DFT results

Crystal	Space group	Method	Volume [Å³/atom]
Zn₂HfO₄	#12	r2SCAN	12.7
epsilon1-tricopper germanide	#59	r2SCAN	12.4
Ti2PTe2	R-3m	r2SCAN+rVV10	22.1
NiTiTeO6	P312	r2SCAN+U	10.9